[r²SCAN + SOC] Hg3CdS4 (Pmn21): spin splitting ΔEVB = 0.00 meV, linear-in-k valence-band spin-splitting parameter = 0.28 eV Å, conduction-band spin splitting = 0.00 meV